Compound  Symmetry  Method  Volume per atom [A^3/atom]
CoIrGe  No. 62  r²SCAN  13.1
Rb$_2$GaCrF$_6$  No. 225  r²SCAN+U  16.7
Rb2Sc2PaS6  C2/m  r²SCAN+rVV10  27.3
TlCmW2O8  C2/c  r²SCAN  13.9
Tl$_2$InI$_3$  No. 71  r²SCAN+rVV10  41.6
La3Pd5Si  Imma  r²SCAN  21.1
Y$_3$Ag$_3$TiSe$_8$  No. 166  r²SCAN+rVV10  24.6
ScWSi  No. 62  r²SCAN  16.9
Ba$_8$AuO$_2$  No. 12  r²SCAN+rVV10  50.7
NbMnPd4  C2/m  r²SCAN  15.2
Ca2Ni3Pt  R-3m  r²SCAN  15.9
Cs$_2$Cu$_3$HfF$_{12}$  No. 166  r²SCAN+U  16.8
ScPd$_4$Zn$_5$  No. 123  r²SCAN  14.8
SrIn2UBr8  P-1  r²SCAN+U  39.0
Zr$_8$MnGa$_2$  No. 71  r²SCAN  20.4
Sr2GaAl  P21/m  r²SCAN  32.5